Calculated properties

With rev-vdW-DF2, we obtain for the band of the torsion of OH bonded to Si (the 3rd highest in wavenumber of 3 such; one mode per cell) at the reacting site after the step O-Mo(NMe2)3* → O-MoH(NMe2)2* + MeN=CH2 (earlier: Mo(NMe2)4 binds at O-H and loses NMe2 as HNMe2) on hydroxylated (101) face of α-cristobalite SiO2 with 4.9 OH nm⁻² present as single silanols (cell area 1.6 nm²) (remark: such values missed their lab check in r2SCAN+rVV10; the product may have lower forms) a harmonic frequency of 493 cm⁻¹.